- monoclinic HfO2 in P21/c, Al on Hf's site next to W on Hf's site, in its lowest form at each charge: DD-r²SCAN (remark: not checked against measurements) relaxation volume (charge -1, Fermi level at the valence band top) -5.9 Å³, relaxation volume (charge -1, Fermi level at the conduction band bottom) -7.1 Å³
- 4H-SiC, substitutional Be impurity at the Si site complexed with a substitutional Be impurity at the Si site, most stable configuration of each charge state: HSE06 (remark: not checked against measurements) relaxation volume (charge -1, Fermi level at the valence band top) -0.2 Å³, relaxation volume (charge -1, Fermi level at the conduction band bottom) -0.6 Å³, slope of the formation energy with tensile biaxial strain in the (001) plane (charge -1, Fermi level at the valence band top) 76 meV/%, slope of the formation energy with tensile strain under uniaxial stress along [100] (charge -1, Fermi level at the valence band top, minimum over orientations) 14 meV/%, slope of the formation energy with tensile strain under uniaxial stress along [100] (charge -1, Fermi level at the valence band top, maximum over orientations) 55 meV/%